hexagonal Sr3C6F5 [P-6m2] / DFT (r2SCAN) / E_f -2.25 eV per atom
orthorhombic Cu3SiAsSe3 [Pmn2_1] / DFT (r2SCAN) / modulus of rigidity 24 GPa / Young's modulus 64 GPa
hexagonal Al4ZnAg [P6_3/mmc] / DFT (r2SCAN) / bulk modulus B 94 GPa
tetragonal SnZnHgTe4 [I-4], temperature: 600, carriers: electrons, doping: 19 / AMSET, without screening, in r2SCAN with spin-orbit coupling / electron mobility at 600 K (AMSET) 35 cm² V⁻¹ s⁻¹ / thermoelectric power from AMSET for 10¹⁹ electrons/cm³ at 600 K -377 uV/K / maximum n-type power factor at 600 K (AMSET) 15.2 μW/(cm K²)
(11-26) hexagonal Ti2ScB6 surface [P6/mmm] / DFT (r2SCAN) / surface energy per unit area 3.25 J/m2
triclinic CsInTeO3BrCl [P-1], temperature: 300 / DFT (r2SCAN) / maximum directional lattice thermal conductivity at 300 K from the Boltzmann transport equation with r2SCAN 0.71 W/(m·K) / lattice contribution to the thermal conductivity at 300 K (directional average, single isotope per element, r2SCAN + BTE) 0.50 W/(m·K) / r2SCAN BTE 4ph share of heat-carrying phonon scattering at T = 300 K 19.9 % / thermal-conductivity-weighted median phonon mean free path at 300 K from r2SCAN BTE calculations 4.9 nm / aa component of the lattice thermal conductivity tensor at 300 K (BTE with r2SCAN force constants) 0.46 W/(m·K) / lattice thermal cond. κ_latt ∥ b (T = 300 K, r2SCAN, Boltzmann eq.) 0.69 W/(m·K)
hexagonal ZrSc4P5 [P6_3/mmc] / DFT (r2SCAN) / bulk modulus B 110 GPa
trigonal Co3Fe2W2Ti3NaAs6 [P3m1] / DFT (r2SCAN) / calculated bandgap 0.38 eV
rhombohedral SnZr2PbSe6 [R-3] / DFT (r2SCAN) / E_f -1.11 eV per atom
cubic Ru2Ta4C [Fd-3m] / DFT (r2SCAN) / net magnetic moment μ 0.00 Bohr magnetons per atom
orthorhombic AuNa2P [Cmcm], wavelength: 589 / hybrid DFT (HSE06) / 589 nm refractive index calculated with the HSE06 hybrid functional 2.83 / optical birefringence at a wavelength of 589 nm based on the HSE06 electronic structure 0.679
(011) monoclinic Sn5AlYCa2Sr3O18 surface [P2_1/m] / DFT (r2SCAN) / VBM depth below vacuum 4.78 eV
orthorhombic Fe4V2GeSi [Pmmm] / r2SCAN+DMFT at 600 K with a fixed double counting, paramagnetic, with an assumed rate for phonons / electrical resistivity at 600 K from dynamical mean-field theory 81 micro-ohm cm
CdO [Fm-3m] / hybrid DFT (HSE06) / E_f -1.03 eV per atom [experiment: formation enthalpy = -258.2 kJ/mol (monteponite)]
orthorhombic Rb4Sr3BiC4O12SF3 [Pmm2] / HSE06 with spin-orbit coupling / HSE06 band gap including spin-orbit coupling 0.39 eV / HSE06 spin-splitting energy ΔE at the VBM 342 meV / linear-in-k spin-splitting parameter of the valence band edge from HSE06 5.63 eV Å / relative weight of the Rashba component in the HSE06 valence-band-edge spin texture 62 % / uniaxial share of the spin texture around the valence band maximum, calculated with HSE06 99 % / overall uniaxial spin fraction at the valence band maximum in HSE06 99 %
(011) monoclinic LaYB2O6 surface [P2_1/c] / DFT (r2SCAN) / surface energy per unit area 0.82 J/m2